Simulation summary

LDA gives MnFe3Co (Imm2) (remark: doubtful) a magnetic moment of 0.1 μB per atom.